near-interface Ga dangling bond with three N back-bonds at Al₂SiO₅/GaN(0001), 0.9 Å into the GaN from interface 1, the Ga face, (0001), of GaN against Al2SiO5, total charge 0, reaction: among the atoms of Ga• + H2, a step that breaks H-H and forms Ga-H by LC-ωPBE (remark: one path at one site in one model; not checked against measurements) → energy of the initial state with respect to the neutral dangling bond plus free H₂ 1.10 eV
Si dangling bond (backed by two Si and one O) near the interface of SiO2 on Si(001) under 1.5% biaxial compression, 0.7 Å into the Si from interface 2, total charge 0, reaction: Si• + H2 → Si-H + H by r2SCAN+rVV10 (remark: one path at one site in one model; the released atom ends up bonded, not free; the same calculation in HSE06 missed its lab check) → energy of the initial state with respect to the neutral dangling bond plus free H₂ 0.45 eV, relative energy of the transition state (zero: separated neutral dangling bond and H₂ gas molecule) 0.84 eV, ΔEFS vs. DB⁰ + H₂(g) 0.43 eV